Crystal  Space group  Theory  net spin moment [μ_B/atom]
TaNbS4  Pm  r2SCAN+rVV10  0.00